Computed values

Pb₂FeH₆ (Fm3̄m, No. 225) was studied in LDA, where its C44 equals 4.53 GPa, its median optical transition energy equals 4.223 eV, its Poisson's ratio (Voigt–Reuss–Hill average) equals 0.412, its polycrystalline longitudinal sound velocity equals 3.019 km s⁻¹, its transverse acoustic velocity vT in polycrystalline form equals 1.167 km s⁻¹ and its Debye temperature from elastic constants equals 180.8 K.
Pt8Cd (I4/mmm) was studied in PET-MAD-S 1.6 (machine-learned potential), where its C44 equals 61.49 GPa, its Poisson's ratio (Voigt–Reuss–Hill average) equals 0.383, its polycrystalline longitudinal sound velocity equals 3.708 km s⁻¹, its transverse acoustic velocity vT in polycrystalline form equals 1.612 km s⁻¹ and its Debye temperature from elastic constants equals 216.6 K.
ordered MgSi₀.₂₅Ge₀.₇₅N₂ (P4̄, No. 81) was studied in PET-OMAD-S (machine-learned potential), where its C44 equals 132.2 GPa, its Poisson's ratio (Voigt–Reuss–Hill average) equals 0.285, its polycrystalline longitudinal sound velocity equals 7.976 km s⁻¹, its transverse acoustic velocity vT in polycrystalline form equals 4.377 km s⁻¹ and its Debye temperature from elastic constants equals 643.8 K.
Within MACE-MPA-0 (machine-learned potential), MnFe8Pt3Pd4 (P4mm) is found to have a C44 of 104.4 GPa, a Poisson's ratio (Voigt–Reuss–Hill average) of 0.299, a polycrystalline longitudinal sound velocity of 4.983 km s⁻¹, a transverse acoustic velocity vT in polycrystalline form of 2.666 km s⁻¹ and a Debye temperature from elastic constants of 370.4 K.